Computed values

Compound, System, Functional, Remark, Number of broken back bonds per cell
"rearranged form of α-cristobalite SiO2(101) with NH2, after replacing 4.9 NH2 per nm² by Cl", surface unit cell of 1.63 nm², r2SCAN+rVV10, "the surface is metastable, as it has a lower form", 0.0
"silicon (100) surface, initially bare with p(2×2) buckled dimers, with 8.5 × 10¹⁴ Br atoms/cm² adsorbed", surface unit cell of 1.18 nm², r2SCAN+rVV10, "a rebuilt layer, which a real surface needn't reach", 3
"aminated (001) surface of monoclinic HfO₂, bearing bridging NH₂ and OH at 3.8 and 3.8 nm⁻², respectively, after adsorbing 0.9 HF per nm²", surface unit cell of 1.05 nm², r2SCAN+rVV10, "a rebuilt layer, which a real surface needn't reach; the starting surface has a lower form", 3
O/Al(110) with 1.1 O atoms nm⁻² adsorbed on the originally clean surface, surface unit cell of 0.90 nm², r2SCAN+rVV10, -, 0.0